First-principles data

formula  case  functional  remark  difference in gas-referenced transition-state energy between the covered and clean surfaces (covered − clean) [eV]
the reaction O2* → 2 O* on Rh(211) precovered with 1.7 (Cp) per nm²  1.78 nm² cell  RPBE//rev-vdW-DF2  the search may have missed a lower arrangement of the layer; the clean surface's value is doubtful; the clean surface's cell may differ in width  -0.13
HCOOH* → HCOO* + H* on Ir(111) precovered with 7.8 Cl/nm²  simulation cell of 1.03 nm² in the surface plane  optB88-vdW//rev-vdW-DF2  the same calculation in rev-vdW-DF2 missed its lab check on clean surfaces' barriers; the search may have missed a lower arrangement of the layer; it binds differently on the clean surface  1.11
reaction Ru(CH3)Cp(CO)2* → Ru(CH3)Cp(CO)* + CO* on Ru(0001) precovered with 1.9 (Cp) per nm²  simulation cell of 1.59 nm² in the surface plane  RPBE//rev-vdW-DF2  the clean surface's value is doubtful; the top lies below the separated reactants or products  0.55
(CH3)3CNH2(ads) → CH3C(CH2)(CH3)NH2(ads) + H(ads) on Mo(110) at a CH2CHCH2 precoverage of 2.7 nm⁻²  simulation cell of 1.12 nm² in the surface plane  RPBE//rev-vdW-DF2  -  0.78
the reaction Ti(CH3)Cl3* → Ti(CH3)Cl2* + Cl* on Si-terminated C54-TiSi2(111) precovered with 5.9 I per nm²  1.36 nm² cell  RPBE//rev-vdW-DF2  the layer has a lower arrangement that the search missed; it binds differently on the clean surface  0.13
SiH3CH3(ads) → SiH2CH3(ads) + H(ads) on Si-terminated tetragonal MoSi2(112), (CH3)3CN-precovered at 2.4 nm⁻²  simulation cell of 1.65 nm² in the surface plane  rev-vdW-DF2  this method missed its lab check on clean surfaces' barriers; the clean surface's cell may differ in width; it binds differently on the clean surface  0.84
SiHCl3* → SiHCl2* + Cl* on Co/Si-terminated CoSi(100) with 1.3 iPr-amd per nm²  1.56 nm² cell, iPr-amd: N,N'-diisopropylacetamidinate  r²SCAN+rVV10//rev-vdW-DF2  the same calculation in rev-vdW-DF2 missed its lab check on clean surfaces' barriers; the saddle is mainly another motion than the bond's breaking; the slab's lower magnetic state isn't used; it binds differently on the clean surface; the clean surface's cell may differ in width  0.90
Ni(CO)4* → Ni(CO)3* + CO* step on a mixed Ni/Si-terminated NiSi(111) slab carrying 2.6 co-adsorbed N(CH3)2 per nm²  simulation cell of 1.16 nm² in the surface plane  rev-vdW-DF2  this method missed its lab check on clean surfaces' barriers; the layer rearranges into a higher form than its reference, and a lower one may exist; it binds differently on the clean surface; the clean surface's value is doubtful  0.89
reaction RhCl(CO)2* → Rh(CO)2* + Cl* on Al/Rh-terminated RhAl(110) precovered with 5.9 Cl per nm²  simulation cell of 1.01 nm² in the surface plane  RPBE//rev-vdW-DF2  the saddle has no imaginary mode on a rigid slab; the clean surface's value is doubtful  1.56